Calculated properties

Formula  System  Theory  Remark  log10 k_des (k_des in s⁻¹) for desorption of the intact molecule at 150 °C
amorphous SiO2 with 4.1 OH/nm²  (2,4-dimethylpentadienyl)(ethylcyclopentadienyl)ruthenium adsorbed on a full inhibitor layer of acetic acid (bound by AcOH + OH* → C2H3O2* + H2O; 3.4 per nm²), 1.45 nm² surface unit cell  transition-state theory on rev-vdW-DF2//r²SCAN+rVV10  not checked against measurements; crowded by its periodic images; one patch of a glass that a learned potential made; the slab has a lower form; with estimated vibrations  12.3